{"compound": "tetragonal NbNO", "space_group": "I41md, tetragonal", "system": "uniaxial [110] strain of +1%", "method": "WC", "energy relative to the unstrained cell [meV/atom]": 0.714, "uniaxial stress, positive in tension [GPa]": 1.752}
{"compound": "hexagonal HfMoN2 (hafnium molybdenum nitride)", "space_group": "P-6m2, hexagonal", "system": "(0001) plane strained biaxially by -1%", "method": "PBE", "volume [Å³ per atom]": 11}
{"compound": "Co2AuCu3Sn6", "space_group": "P312", "system": "+1.2% uniaxial strain along [11-20]", "method": "MACE-MPA-0 (machine-learned potential)", "energy relative to the unstrained cell [meV/atom]": 0.625, "uniaxial stress, positive in tension [GPa]": 0.867}
{"compound": "trigonal Ga2AlN3 (gallium aluminum nitride)", "space_group": "P3m1, trigonal", "method": "PET-MAD-S 1.6 (machine-learned potential)", "formation energy [eV per atom]": -1.0}
{"compound": "monoclinic Ta3VO10 (tantalum vanadium oxide)", "space_group": "Pm, monoclinic", "method": "r²SCANh", "calculated smallest direct gap [eV]": 2.781}
{"compound": "trigonal ordered Ga0.5Al0.5N", "space_group": "P3m1, trigonal", "system": "P3m1 configuration, 38% heteroatomic pairs", "method": "PBEsol", "volume [Å³ per atom]": 11}
{"compound": "CuAlTi2O6", "space_group": "R3", "method": "PBEsol", "shear modulus (Hill average) [GPa]": 81.18, "Young's modulus (Hill average) [GPa]": 215.6, "elastic constant C11 [GPa]": 353.1, "elastic constant C12 [GPa]": 189.6, "elastic constant C13 [GPa]": 126.8}
{"compound": "rhombohedral Hf2W2C3 (hafnium tungsten carbide)", "space_group": "R-3m, rhombohedral", "method": "PBE+rVV10L", "density of states within about 0.2 eV of the Fermi level [states/eV per atom]": 0.488}